Calculated properties

Calculations on Al-doped BaTiO$_{3}$ perovskite with 1 Al on Ti sites and 1 interstitial hydrogen per 8 f.u. (lowest-energy configuration found, zero stress, space group P1, pseudocubic axes with a ≤ b ≤ c) with PBEsol on r²SCAN+rVV10 geometries (remark: this method missed its lab check) yield an a-axis high-frequency permittivity ε$_{∞}$ of 5.91, an optical dielectric constant along the b axis of 5.64 and a c-axis electronic dielectric constant of 5.55.

With DFT (PBEsol), we obtain for Zr-doped PbTiO$_{3}$ perovskite (1 Zr replacing Ti per 8 f.u.) (space group P4mm, zero stress, pseudocubic axes with a ≤ b ≤ c) (remark: the same calculation in PBEsol on the r2SCAN+rVV10 structure missed its lab check; functionals give different forms of the perovskite cell) an a-axis high-frequency permittivity ε$_{∞}$ of 7.12, an optical dielectric constant along the b axis of 7.12 and a c-axis electronic dielectric constant of 6.61.

With DFT (PBEsol), we obtain for a (001) superlattice of perovskite SrTiO3 and SrHfO3 (2 and 2 cation planes in turn, stress-free, space group Pmc21, pseudocubic axes a ≤ b) (remark: the same calculation in PBEsol on the r2SCAN+rVV10 structure missed its lab check) an a-axis high-frequency permittivity ε$_{∞}$ of 4.93, an optical dielectric constant along the b axis of 4.93 and a c-axis electronic dielectric constant of 5.08.

Calculations on the Sr$_{5}$Zr$_{4}$O$_{13}$ member of the Ruddlesden-Popper homologous series (Cmc21, zero stress, ideal RP cell axes, a ≤ b) with PBEsol on r²SCAN+rVV10 geometries (remark: this method missed its lab check) yield an a-axis high-frequency permittivity ε$_{∞}$ of 4.51, an optical dielectric constant along the b axis of 4.51 and a c-axis electronic dielectric constant of 4.47.

Calculations on a perovskite (SrZrO$_{3}$)_8 cell with Ga occupying 1 and Ta occupying 1 of the Zr positions (stress-free P$\bar{1}$ structure, most stable ordering found, pseudocubic frame with a ≤ b ≤ c) with DFT (PBEsol) (remark: the same calculation in PBEsol on the r2SCAN+rVV10 structure missed its lab check) yield an a-axis high-frequency permittivity ε$_{∞}$ of 4.67, an optical dielectric constant along the b axis of 4.69 and a c-axis electronic dielectric constant of 4.66.

With PBEsol on r²SCAN+rVV10 geometries, we obtain for perovskite SrTiO3 with 4 Ca for Sr and 4 Zr for Ti in 8 formula units (one quasi-random cell, stress-free, space group P1, pseudocubic axes a ≤ b ≤ c) (remark: this method missed its lab check) an a-axis high-frequency permittivity ε$_{∞}$ of 5.28, an optical dielectric constant along the b axis of 5.21 and a c-axis electronic dielectric constant of 5.20.

Calculations on SrZrO$_{3}$ perovskite (2 Gd_Sr + 1 Sr vacancy per 8 f.u.) (Pm-symmetry configuration, lowest in energy of those found, stress σ = 0, pseudocubic directions with c ≥ b ≥ a) with PBEsol on r²SCAN+rVV10 geometries (remark: this method missed its lab check) yield an a-axis high-frequency permittivity ε$_{∞}$ of 4.63, an optical dielectric constant along the b axis of 4.67 and a c-axis electronic dielectric constant of 4.76.

Calculations on Sr/Hf co-doped CaTiO$_{3}$ perovskite (1 Sr replacing Ca and 1 Hf replacing Ti per 8 f.u.) (one quasirandom arrangement, vanishing stress tensor, sp. gr. P1, pseudocubic directions labeled so that a ≤ b ≤ c) with DFT (PBEsol) (remark: the same calculation in PBEsol on the r2SCAN+rVV10 structure missed its lab check) yield an a-axis high-frequency permittivity ε$_{∞}$ of 5.91, an optical dielectric constant along the b axis of 5.82 and a c-axis electronic dielectric constant of 5.84.

Calculations on Nd/Al co-doped SrTiO$_{3}$ perovskite (3 Nd replacing Sr and 3 Al replacing Ti per 8 f.u.) (one quasirandom arrangement, vanishing stress tensor, sp. gr. P1, pseudocubic directions labeled so that a ≤ b ≤ c) with DFT-LDA (remark: the same calculation in PBEsol on the r2SCAN+rVV10 structure missed its lab check) yield an a-axis high-frequency permittivity ε$_{∞}$ of 5.48, an optical dielectric constant along the b axis of 5.57 and a c-axis electronic dielectric constant of 5.44.

Calculations on Sr$_{5}$Ti$_{4}$O$_{13}$:Al,Nb (RP structure, 1 Al_Ti and 1 Nb_Ti per 2 f.u.) (lowest-energy arrangement found, stress-free, space group C2, axes of the ideal Ruddlesden-Popper cell with a ≤ b) with DFT-LDA (remark: the same calculation in PBEsol on the r2SCAN+rVV10 structure missed its lab check) yield an a-axis high-frequency permittivity ε$_{∞}$ of 5.51, an optical dielectric constant along the b axis of 5.51 and a c-axis electronic dielectric constant of 5.29.

Calculations on perovskite SrZrO3 with 2 Na for Sr and 1 O vacancy in 8 formula units (lowest arrangement found, stress-free, space group Pm, pseudocubic axes a ≤ b ≤ c) with DFT (PBEsol) (remark: the same calculation in PBEsol on the r2SCAN+rVV10 structure missed its lab check) yield an a-axis high-frequency permittivity ε$_{∞}$ of 4.54, an optical dielectric constant along the b axis of 4.54 and a c-axis electronic dielectric constant of 4.44.

With DFT (PBEsol), we obtain for SrZrO$_{3}$ perovskite (2 In_Zr + 1 O vacancy per 8 f.u.) (Pm-symmetry configuration, lowest in energy of those found, stress σ = 0, pseudocubic directions with c ≥ b ≥ a) (remark: the same calculation in PBEsol on the r2SCAN+rVV10 structure missed its lab check) an a-axis high-frequency permittivity ε$_{∞}$ of 4.45, an optical dielectric constant along the b axis of 4.66 and a c-axis electronic dielectric constant of 4.65.

Calculations on Be-doped rock-salt CaO (2 Be replacing Ca in 16 formula units) (single SQS, zero stress, space group P$\bar{1}$, pseudocubic axes a ≤ b ≤ c) with PBEsol on r²SCAN+rVV10 geometries (remark: this method missed its lab check) yield an a-axis high-frequency permittivity ε$_{∞}$ of 3.69, an optical dielectric constant along the b axis of 3.70 and a c-axis electronic dielectric constant of 3.69.

Calculations on anatase-phase TiO$_{2}$ in which 3 Ta and 1 Li replace Ti atoms in a cell of 16 formula units (energetically preferred among the configurations studied, free of stress, space group No. 25 (Pmm2), a ≤ b (ideal anatase host axes)) with DFT (PBEsol) (remark: the same calculation in PBEsol on the r2SCAN+rVV10 structure missed its lab check) yield an a-axis high-frequency permittivity ε$_{∞}$ of 6.34, an optical dielectric constant along the b axis of 6.27 and a c-axis electronic dielectric constant of 5.75.

Calculations on perovskite SrTiO3 with 2 Pb for Sr in 8 formula units (one quasi-random cell, stress-free, space group Pm, pseudocubic axes a ≤ b ≤ c) with DFT-LDA (remark: the same calculation in PBEsol on the r2SCAN+rVV10 structure missed its lab check) yield an a-axis high-frequency permittivity ε$_{∞}$ of 6.70, an optical dielectric constant along the b axis of 6.61 and a c-axis electronic dielectric constant of 6.51.

With DFT (PBEsol), we obtain for (Sc + Mo)-doped rutile TiO$_{2}$ (16-f.u. cell, Ti sites substituted with 2 Sc and 1 Mo) (lowest-energy configuration found, relaxed to zero stress, space group Cm, parent rutile axes with a ≤ b) (remark: the same calculation in PBEsol on the r2SCAN+rVV10 structure missed its lab check; the rutile cell can't hold a distortion that may lower it; functionals give different space groups) an a-axis high-frequency permittivity ε$_{∞}$ of 6.87, an optical dielectric constant along the b axis of 6.87 and a c-axis electronic dielectric constant of 8.10.